formula & symmetry & functional & result \\
\hline
CsSi₈H & P2₁/m & HSEsol & volume 20.9 Å³ per atom \\
CaPt2O4 & P42/mmc & GGA-PBEsol & bulk modulus 94 GPa \\